Simulation summary

At the GFN1-xTB (tight binding) level, Al1 Ga1 In4 N6 [Cm, #8] shows a longitudinal wave speed cL in a polycrystal of 4.762 km/s, a polycrystalline transverse sound velocity of 2.463 km/s and a ΘD (elastic) of 328.9 K.